First-principles data

HSE predicts that near-interface H interstitial in the m-ZrO2(001)/a-SiO2 stack (4.7 Å beyond interface 1 into m-ZrO2, bonded neighbors 1 O at defect charge +1 and 3 Zr at defect charge -1) (remark: one site in one model; a metastable level; the H stays a proton, with its electrons on the stack's own atoms; this method missed its lab check; includes rebonding) has an optical level for charge -1 to 0, above the valence-band maximum of monoclinic ZrO2 of 0.89 eV, a lattice relaxation energy following the vertical -1 → 0 transition of 2.13 eV and a ΔQ = (Σ m_i ΔR_i²)^½ between charge states 0 and -1 of 5.3 amu^½ Å.